* rutile TiO2 with 2 Nd_Ti and 1 V_O per 12-f.u. cell, lowest arrangement found, stress-free, space group P1, the ideal rutile cell's axes a ≤ b: DFT-LDA (remark: the same calculation in PBEsol on the r2SCAN+rVV10 structure missed its lab check; the rutile cell is partly reconstructed; the rutile cell can't hold a distortion that may lower it) high-frequency dielectric constant along a 6.28, ε^∞_bb 6.48, high-frequency dielectric constant along c 6.62